C on Si's site near the interface of SiO2 on the polar faces of 4H-SiC, 0.8 Å into the 4H-SiC from interface 1, the Si face, (0001), of 4H-SiC against SiO2, at a site bonded to 3 C + 1 O; HSE06 (remark: one site in one model; a metastable level; includes a wider rearrangement of the stack; its depth differs with its charge; this method missed its lab check); ε(+2/+1) − E$_{VBM}$, 4H-SiC: 0.84 eV; (+2/+1) level below E$_C$ of 4H-SiC: 2.30 eV; thermodynamic charge-state transition energy (+2/+1) measured from the valence band top of amorphous SiO$_2$: 3.01 eV; trap level (+2/+1) below E$_C$ of a-SiO$_2$: 4.46 eV; ε(+1/0) − E$_{VBM}$, 4H-SiC: 0.16 eV; (+1/0) level below E$_C$ of 4H-SiC: 2.98 eV
V_O centre in the near-interface region of the Al$_2$O$_3$/4H-SiC(0001) system, interface 2, 4H-SiC (000-1) (C face)/amorphous Al$_2$O$_3$, d = 1.8 Å into the Al$_2$O$_3$, site bonded to 3 Al atoms; HSE06 (remark: one site in one model; the glass itself may hold the carrier; not converged with the cell's size; this method missed its lab check); ε(-1/-2) − E$_{VBM}$, 4H-SiC: 2.90 eV; (-1/-2) level below E$_C$ of 4H-SiC: 0.23 eV; thermodynamic charge-state transition energy (-1/-2) measured from the valence band top of amorphous Al$_2$O$_3$: 5.18 eV; trap level (-1/-2) below E$_C$ of a-Al$_2$O$_3$: 0.26 eV